Computed values

formula & space group & case & theory & remark & net spin moment of the cell [μB] & largest spin moment on one atom [μB] \\
\hline
CdZn2Te3 & Cmc21 & Bi substituting for Te (next to 1 Cd and 3 Zn), 1 in 18 & r²SCAN & doubtful & 0.500 & 0.101 \\
2H-ScCuO$_{2}$ & P6$_{3}$/mmc, #194 & $\mathrm{P_{O}}$, site fraction 1/16 & PBEsol+U & - & 1 & 0.441 \\